First-principles data

When an O atom (bonded to 1 In, 1 Ga and 2 Zn at 1.84 to 2.42 Å) in InGaZnO$_4$ with an amorphous structure (pristine structure from quench run 8) is calculated with DFT-r2SCAN (remark: such values missed their lab check; a learned potential made the glass), the quadrupole coupling C_Q of ¹⁷O is 3.81 MHz and the field-gradient asymmetry η is 0.37.